DFT results

CdZn2S3 (Imm2) by DFT-PBEsol -> atomic volume 20.9 A^3/atom
ordered InP0.8As0.2 (R-3m) by DFT-PBEsol (remark: without LO-TO splitting) -> highest Γ-point phonon frequency 247 cm⁻¹
Ta2Mn2NbNi (C2/m) by PET-OMat-S (machine-learned potential) -> atomic volume 14.5 A^3/atom
(010)-oriented Pb3S2Se surface (Immm), 12.0 Å film by DFT-r2SCAN -> conduction band minimum below the vacuum level 3.03 eV